DFT results

tetragonal Ca3Sr2Ba (space group P4/mmm, no. 123); PBEsol+D3(BJ); density of states within about 0.2 eV of the Fermi level 1.392 states/eV per atom
InB3Sb2As2 (space group Amm2); optB88-vdW; density of states within about 0.2 eV of the Fermi level 0.187 states/eV per atom
orthorhombic Hg2Mg2S3Te (space group Cmmm, no. 65); DFT-HSE06; density of states within about 0.2 eV of the Fermi level 0.139 states/eV per atom; shear modulus (Hill average) 30.78 GPa; Young's modulus (Hill average) 80.59 GPa; Poisson's ratio (Hill average) 0.309; longitudinal speed of sound in a polycrystal 4.146 km/s; transverse speed of sound in a polycrystal 2.179 km/s
cubic AlCuNiNb (space group F-43m, no. 216), cell parameters taken from ZrNiCuAl; DFT-r2SCAN; density of states within about 0.2 eV of the Fermi level 0.548 states/eV per atom; mean Fermi velocity 3.797 10⁵ m/s; largest spin moment on one atom 0.000 μB